Computed values

Calculations on GeSiC2 in P-6m2 (-1% uniaxial strain along [1-100]) with PBE+D3(BJ) yield a bulk modulus of 91 GPa.
With DFT (PBEsol), we obtain for TiWRuCu in P4mm a bulk modulus of 226 GPa.
With DFT (PBEsol), we obtain for Nb₂Ru₃Ta in No. 123 a bulk modulus of 254 GPa.
With DFT (PBEsol), we obtain for D022 NbAl3 in I4/mmm a bulk modulus of 134 GPa.
With DFT (PBEsol), we obtain for antifluorite Mg₂Pb a bulk modulus of 39 GPa. In experiments on it, the bulk modulus is 38.6 GPa (Voigt average from measured stiffnesses).
Calculations on BaCu2Se2 in I4/mmm with DFT (PBEsol) yield a bulk modulus of 65 GPa.
With PET-OMat-S (machine-learned potential), we obtain for C₃Hf₂Ta in No. 164 a bulk modulus of 255 GPa.
With DFT (PBEsol), we obtain for AlSb in F-43m (+1.8% shear strain between [001] and [110]) a bulk modulus of 54 GPa. In experiments on unstrained AlSb (zincblende, F-43m), the bulk modulus is 58 GPa.